Calculations on the reaction N-H* + Ru(EtCp)2 → N-Ru(EtCp)* + EtCpH (Ru(EtCp)2 = bis(ethylcyclopentadienyl)ruthenium) at a full inhibitor layer of butanethiol (bound by BuSH + NH2* → C4H9S* + NH3; 3.4 per nm²), less one molecule per cell, on Si(100)-(2×1), with one NH2 and one H on each dimer, and every NH2 on the same side of the row (1.18 nm² cell, gas at 10 Pa) with transition-state theory on r2SCAN+rVV10 (remark: not checked against measurements; crowded by its periodic images; with estimated vibrations) yield a log10 of the pre-exponential factor for the reaction from the adsorbed state in s⁻¹ at 250 °C of 11.1 and a log10 k_fwd (k_fwd in s⁻¹, adsorbed reactant) at 250 °C of -21.5. With rev-vdW-DF2//r2SCAN+rVV10, we obtain for the reaction MoCl5 → MoCl5* (between the inhibitors) at a full inhibitor layer of butanethiol (bound by BuSH → C4H9S* + ½ H2; 5.6 per nm²), less one molecule per cell, on bare Cu(110) slab (supercell area of 1.08 nm²) (remark: not checked against measurements; the adsorbed precursor is ionized, so this holds only at about one per cell; the inhibitors move aside, over an unknown barrier; the top may be a constrained point on the way into the layer) an activation energy E_a referenced to the adsorbed state of 0.47 eV. Calculations on the reaction C2H5S2* → C2H5S* + S* at a full inhibitor layer of 1,2-ethanedithiol (bound by ethanedithiol → C2H5S2* + ½ H2; 3.4 per nm²) on bare W(110) (1.48 nm² cell) with RPBE//r2SCAN+rVV10 (remark: r2SCAN+rVV10 missed its lab check on layers' densities and losses) yield an activation energy barrier of 0.31 eV. Calculations on the reaction HfCp(NMe2)3 → Hf(C5H5)(NMe2)2* + NMe2* (HfCp(NMe2)3 = (cyclopentadienyl)tris(dimethylamido)hafnium) at a full inhibitor layer of 1-octanethiol (bound by OctSH → C8H17S* + ½ H2; 5.7 per nm²), less one molecule per cell, on bare Ru(0001) slab (10 Pa gas pressure, 1.57 nm² cell) with transition-state theory on r2SCAN+rVV10 (remark: not checked against measurements; from a constrained structure, not a true saddle; the final products' energy is unknown; the inhibitors move aside, over an unknown barrier; the reference layer relaxed to a lower form; with estimated vibrations) yield a log10 of the net turnover frequency in s⁻¹ at 150 °C, neglecting competing reactions of -67.8, a log10 of the net turnover frequency in s⁻¹ at 250 °C, neglecting competing reactions of -56.2 and a log10 of the net turnover frequency in s⁻¹ at 350 °C, neglecting competing reactions of -48.2. With transition-state theory on r2SCAN+rVV10, we obtain for the reaction O-H* + HfCpCl3 → O-Hf(C5H5)Cl2* + HCl (HfCpCl3 = trichloro(cyclopentadienyl)hafnium) at a full inhibitor layer of butanethiol (bound by BuSH + OH* → C4H9S* + H2O; 3.3 per nm²), less one molecule per cell, on OH-terminated amorphous HfO2 (6.7 OH nm⁻²) (10 Pa gas pressure, 1.19 nm² cell) (remark: not checked against measurements; one patch of a glass that a learned potential made; with estimated vibrations) a base-10 logarithm of the product desorption rate constant in s⁻¹ at 250 °C of 12.2 and a log10 of the reaction probability at 250 °C of -0.1. With r2SCAN+rVV10, we obtain for the reaction [C8H18O3P]* + Mo(CO)6 → [C8H18O3P]Mo(CO)5* + CO at a full inhibitor layer of octylphosphonic acid (bound by OctPO3H2 + OH* → PC8H18O3* + H2O; 4.1 per nm²) on OH-terminated amorphous SiO2 (4.1 OH nm⁻²) (supercell area of 1.45 nm²) (remark: one patch of a glass that a learned potential made; the slab has a lower form) a transition-state Mo–O distance (reacting atoms) of 2.76 angstrom and a transition-state Mo–C distance (reacting atoms) of 3.20 angstrom. With transition-state theory on optB88-vdW//r2SCAN+rVV10, we obtain for the reaction [C3H4F3S]* + MoCl5 → Cl* + [C3H4F3S]MoCl4 at a full inhibitor layer of CF3C2H4SH (bound by CF3C2H4SH → C3H4SF3* + ½ H2; 5.6 per nm²) on pristine (100) surface of TiN (10 Pa gas pressure, 1.78 nm² cell) (remark: not checked against measurements; from a constrained structure, not a true saddle; the final products' energy is unknown; the top may be a constrained point on the way into the layer; with estimated vibrations) a log10 of the net turnover frequency in s⁻¹ at 250 °C, neglecting competing reactions of -37.2, a log10 of the net turnover frequency in s⁻¹ at 400 °C, neglecting competing reactions of -29.4 and a log10 of the net turnover frequency in s⁻¹ at 550 °C, neglecting competing reactions of -24.5. With transition-state theory on optB88-vdW//r2SCAN+rVV10, we obtain for tricarbonyl(2,3-dimethylbutadiene)ruthenium adsorbed on bare amorphous Al2O3 (1.11 nm² cell, gas at 10 Pa) (remark: not checked against measurements; one patch of a glass that a learned potential made) a log10 of the equilibrium fractional coverage by the intact molecule at 250 °C, ignoring reactions of -3.6. With RPBE//r2SCAN+rVV10, we obtain for the reaction C2H3O2* → C2H3O* + O* at a full inhibitor layer of acetic acid (bound by AcOH → C2H3O2* + ½ H2; 5.2 per nm²) on bare c-TaN(100) (distorted) (supercell area of 1.54 nm²) (remark: r2SCAN+rVV10 missed its lab check on layers' densities and losses; a structure isn't fully relaxed; the ideal slab's distortion is peculiar to this cell) an activation energy barrier of 2.26 eV. With r2SCAN+rVV10, we obtain for the reaction Ru(C5H5)(C5H4)* + H2 → RuH(C5H4)* + CpH on wurtzite CoO(0001) with 5.7 bridging OH per nm² (a model of cobalt's native oxide), carrying the product of RuCp2 → C10H9Ru* + H* (by C-H scission, and then H2O leaves to the gas, taking the surface's OH with it) (supercell area of 1.40 nm²) (remark: the precursor's own reaction is doubtful) a newly formed Ru-H bond length in the product of 1.65 angstrom. With transition-state theory on optB88-vdW//r2SCAN+rVV10, we obtain for the reaction O-[C3H9Si]* + MoCl5 → O-MoCl4* + [C3H9Si]Cl at a full inhibitor layer of (dimethylamino)trimethylsilane (bound by SiMe3(NMe2) + H* → SiC3H9* + C2H7N; 2.3 per nm²) on hydroxylated rutile SnO2(110), with 4.7 terminal OH and 4.7 bridging OH per nm² (1.29 nm² cell, gas at 10 Pa) (remark: not checked against measurements; from a constrained structure, not a true saddle; sensitive to the slab's thickness; the final products' energy is unknown; with estimated vibrations) a log10 of the net turnover frequency in s⁻¹ at 250 °C, neglecting competing reactions of -27.0, a log10 of the net turnover frequency in s⁻¹ at 400 °C, neglecting competing reactions of -21.0 and a log10 of the net turnover frequency in s⁻¹ at 550 °C, neglecting competing reactions of -17.2. Calculations on the reaction MoF6 → MoF5* + F* on hydroxylated hexagonal La2O3(0001) slab with a surface OH concentration of 10.0 nm⁻² (supercell area of 1.20 nm²) with rev-vdW-DF2//r2SCAN+rVV10 (remark: r2SCAN+rVV10 missed its lab check on barriers; other bonds change too; the slab has a lower form; the surface has many forms, and lower ones may exist) yield a TS energy relative to separated reactants of -2.32 eV. Calculations on an inhibitor layer of iodoethane (bound by EtI → C2H5* + I*) on bare Mo(110) slab (supercell area of 1.54 nm²) with RPBE//r2SCAN+rVV10 (remark: r2SCAN+rVV10 missed its lab check on layers' densities and losses) yield a saturated surface coverage, with filling stopped when sites run out or the energy gain per further molecule is more than 1.8 eV below that of the first of 2.6 molecules per nm². With rev-vdW-DF2//r2SCAN+rVV10, we obtain for tricarbonyl(trimethylenemethane)ruthenium adsorbed on a full inhibitor layer of pyridine (bound by pyridine → C5H4N* + H*; 2.0 per nm²), less one molecule per cell, on amorphous MoO3, OH coverage 4.1 nm⁻² (native MoOx model) (supercell area of 1.46 nm²) (remark: not checked against measurements; one patch of a glass that a learned potential made) a molecular adsorption energy, E(surface + molecule) − E(surface) − E(molecule) of -0.66 eV. With HSE06-D3(BJ)//r2SCAN+rVV10, we obtain for tricarbonyl(trimethylenemethane)ruthenium adsorbed on a full inhibitor layer of (dimethylamino)trimethylsilane (bound by SiMe3(NMe2) + H* → SiC3H9* + C2H7N; 2.8 per nm²) on hydroxylated wurtzite ZnO(0001), with 5.6 bridging OH per nm² (1.44 nm² cell) (remark: not checked against measurements; the polar slab has an unscreened field) a molecular adsorption energy, E(surface + molecule) − E(surface) − E(molecule) of -0.41 eV. With transition-state theory on rev-vdW-DF2//r2SCAN+rVV10, we obtain for the reaction [C4H7O]* + Ru(EtCp)2 → EtCp* + [C4H7O]Ru(EtCp)* (Ru(EtCp)2 = bis(ethylcyclopentadienyl)ruthenium) at a full inhibitor layer of butanal (bound by butanal → C4H7O* + ½ H2; 6.1 per nm²), less one molecule per cell, on bare Co(0001) (1.47 nm² cell, gas at 10 Pa) (remark: not checked against measurements; a structure isn't fully relaxed; from a constrained structure, not a true saddle; the reference layer relaxed to a lower form; with estimated vibrations) a log10 k_fwd (k_fwd in s⁻¹, adsorbed reactant) at 250 °C of -45.3. Calculations on the reaction RuCp2 → Ru(C5H5)* + C5H5* (RuCp2 = bis(cyclopentadienyl)ruthenium) on OH-terminated disordered RuO2 layer on Ru(0001) at 3.8 OH/nm², modelling native ruthenium oxide (supercell area of 1.57 nm²) with optB88-vdW//r2SCAN+rVV10 (remark: not checked against measurements; its electronic state is in doubt; one patch of a glass that a learned potential made) yield an E(adsorbed products) − E(separated reactants), with the surface annealed of -0.70 eV.